First-principles data

Task: estimate the r2SCAN-D4/SMD//B3LYP-D4 with no outer waters result for the complexation equilibrium [Cu(H2O)6]²⁺ + C2H3N4⁻ ⇌ [Cu(C2H4N4)(OH)(H2O)3]⁺ + 2 H2O in water (ligand, in any protonation state: 3-amino-1,2,4-triazole) (remark: the same calculation in ωB97M-V/SMD missed its lab check; the method's mean absolute error on like measurements is 8.8 log units).
Answer: log10 of the association constant at 25 °C 18.6